Simulation summary

PBEsol predicts that ordered Sn0.25Ge0.75Se0.5S0.5 in Pm (1 + 1 superlattice) has a ΔEf of -0.28 eV/atom.